Simulation summary

PBEsol on HSE06 geometries gives Zn on Si's site in 3C-SiC in F-43m (3C polytype, charge 0, spin 1, about C3v symmetry, nucleus: C with 3 Si at 1.85 to 1.87 Å and 1 Zn at 2.09 Å, with the most spin, mean of 3 alike) a ¹³C Fermi contact term a of 12.7 MHz, a dipolar ¹³C hyperfine coupling constant T (A∥ = a_iso + 2T) of 13.1 MHz and a Voronoi atomic spin population ρ of 0.304 electrons.
PBEsol on HSE06 geometries gives Hf on C's site in C in Fd-3m (charge +1, spin 1/2, about Cs symmetry, nucleus: C with 4 C at 1.49 to 1.58 Å and 1 Hf at 2.54 Å, 1.49 Å from the atom with the most spin, mean of 2 alike) a ¹³C Fermi contact term a of -2.97 MHz, a dipolar ¹³C hyperfine coupling constant T (A∥ = a_iso + 2T) of 2.95 MHz and a Voronoi atomic spin population ρ of 0.020 electrons.